Simulation summary

1. 2×1-reconstructed Ge(100) slab with both atoms of every dimer singly H-terminated, surface Ge atom (bonded to H and 2 Ge, and to C of the adsorbate; 0.1 Å above the adsorbate-free surface's top heavy atom) beside reacted InMe3 (split into C2H6In (on Ge) and CH3 (on Ge)), coverage 0.78 per nm²: r²SCAN ΔSCF on r²SCAN+rVV10 geometries (remark: its lab check passed, but had no case like this; a 3p hole stands in for the 3d one; other products may be lower) binding energy E<sub>b</sub> of the germanium 3d5/2 level with respect to the vacuum level of the surface without adsorbates (calibrated to one measured line) 34.10 eV, Ge 3d5/2 chemical shift referenced to the substrate's own Ge 3d5/2 line 0.44 eV, initial-state Ge 3d5/2 chemical shift referenced to the substrate signal 0.05 eV, Ge 3d5/2 XPS shift due to final-state effects, measured from the substrate's own peak 0.39 eV